rev-vdW-DF2 predicts that the reaction N2H4* → NH2NH* + H* on Ru(0001) precovered with 1.9 chd per nm² (1.59 nm² cell, chd: 1,3-cyclohexadiene) (remark: this method missed its lab check on clean surfaces' barriers; any barrier to entering the layer is left out) has an E_TS − E(gas-phase reactant) of -0.50 eV.
rev-vdW-DF2 predicts that the reaction (CH3)2NNH2* → N(CH3)2* + NH2* on Mo(110) precovered with 10.7 O per nm² (1.12 nm² cell) (remark: this method missed its lab check on clean surfaces' barriers; the layer has a lower arrangement that the search missed; any barrier to entering the layer is left out) has an E_TS − E(gas-phase reactant) of -1.22 eV.